Simulation summary

compound	functional	ρλ figure of merit for c-axis transport [10⁻¹⁶ Ω m²]
hexagonal close-packed Li	PBE	9.506